DFT results

Compound & Symmetry & System & Functional & Remark & Eigenvalue of the ¹³⁹La hyperfine interaction tensor with the smallest absolute value [MHz] & Principal ¹³⁹La hyperfine coupling of second-largest magnitude [MHz] & ¹³⁹La A-tensor principal component (largest in magnitude) [MHz] \\
\hline
hexagonal La2O3 & P-3m1 & Zr on La's site next to interstitial H, charge +1, spin 1/2, about C1 symmetry, nucleus: La with 7 O at 2.34 to 2.84 Å, 4.78 Å from the atom with the most spin & HSE06 & hardly checked against measurements for such a metal; this charge is never the stable one; the isotropic part lacks core polarization & 40.9 & 42.6 & 43.9 \\